DFT-PBEsol predicts that Ti4Ni4GeSi3 (Pm) (-1% uniaxial strain along [100]) has a volume of 12.9 Å³/atom.